DFT results

Formula, Symmetry, Functional, Remark, "Energy of mixing ΔE_mix (reference states: Ir4Sb4TeSe3 and Co4Sb4TeSe3, both in space group R3) [meV/atom]"
Co2Ir2Sb4TeSe3, P1, vdW-DF, doubtful: it includes the strain energy of another functional's geometry, 1.226